Computed values

compound & symmetry & theory & result \\
\hline
CuLi$_3$Ni$_4$ & Pmna & r2SCAN meta-GGA & V/N 10.9 A^3/atom \\
AsMnO$_4$ & P2$_1$/c & r2SCAN meta-GGA & phonon mean free path at 50% cumulative lattice thermal conductivity at 300 K (BTE, r2SCAN) 16.0 nm; four-phonon scattering rate of heat-carrying phonons normalized to their total rate at 300 K (Boltzmann equation, r2SCAN functional) 15.2 % \\
YSbSe3 & P21/m & ensemble Monte Carlo (on r2SCAN's valleys corrected by HSE06) & electron drift velocity reduction from E$_{peak}$ to 2E_peak 23 %; electron peak velocity v$_{peak}$ 0.93 10⁷ cm/s; field required for 90% of maximum electron velocity 96 kV/cm; electron mobility parallel to the electric field (Monte Carlo) 100 cm2/V·s; field E$_{peak}$ of maximum electron drift velocity 130 kV/cm; electron ⟨E⟩ at 100 kV/cm 0.129 eV \\
RhW & Pmma & r2SCAN meta-GGA & crystal density 16.29 g/cm^3; decomposition energy (negative if stable) 55 meV per atom; cohesive energy of the solid 6.85 eV atom⁻¹; DOS at the Fermi level 0.69 per eV per atom \\